compound; space group; theory; remark; net magnetization [μB/atom]
orthorhombic TmAsS; Pnma, no. 62; r2SCAN; 4f moments left out; 0.0
Tm2SiO5; C2/c; r2SCAN; 4f moments left out; 0.0
rhombohedral ZrNCl; R-3m, no. 166; HSE06+D3; -; 0.0
rock-salt YTe; Fm-3m; r2SCAN; -; 0.0
orthorhombic InKCl2; Cmcm, no. 63; r²SCAN+rVV10; -; 0.0
cubic Co2S; Fm-3m, no. 225; PBE; -; 0.1
cubic ZrP; Fm-3m, no. 225; r2SCAN; -; 0.0
AcPdSi3; I4mm; r2SCAN; -; 0.0
elpasolite YNaCs2Br6; Fm-3m, no. 225; r²SCAN+rVV10; -; 0.0
rhombohedral LiSbF6; R-3, no. 148; r2SCAN; -; 0.0
orthorhombic HfScF7; Cmmm, no. 65; r2SCAN; -; 0.0
tetragonal Cu2BaS2; P42/m, no. 84; r2SCAN; -; 0.0